Calculated properties

SnHfO₃ in P2₁/m was studied in r2SCAN, where its bulk modulus equals 94 GPa.